DFT results

With r2SCAN + T-matrix, we obtain for an indium dopant on a carbon site (In_C) in 4H-SiC (space group P6₃mc, hexagonal) (4H phase, h site of the C sublattice, +2 charge state, spin moment 3 μ_B) (remark: not checked against measurements; the defect's scattering is probably a little low; a weak resonance can come from the cell's size; leaves out scattering by the defect's spin or reorientation) a resonant phonon-scattering frequency of 3.0 THz.